Experiment gives Ag3Sn (Pmmn) a = 2.99, c = 4.81 Å (on the paper's own axes) and a density of 9.83 g/cm³ (aged filings). At the DFT (PBE) level, epsilon-Ag3Sn shows a lattice constant a of 4.876 Å, a lattice constant b of 6.059 Å, a lattice constant c of 5.259 Å, a density of 9.454 g/cm³, a mean distance to the nearest neighbour of 2.985 Å and a shortest distance between two atoms of 2.980 Å.
According to HSE06@PBE, the (11-20) hexagonal Ca3S2Se surface (space group P-6m2, No. 187) (thickness t = 10.0 Å) has a calculated band gap of 2.96 eV.
At the DFT (r2SCAN) level, the neutral C interstitial in hexagonal ZnAg3 (space group P63/mmc, No. 194) (24-atom host supercell) (remark: doubtful) shows a density of states within about 0.4 eV of the Fermi level of 0.264 states/eV per atom.
At the r2SCAN+D3(BJ) level, trigonal ordered ZnS0.5Se0.5 (space group P3m1, No. 156) shows a volume of 20.8 Å³/atom.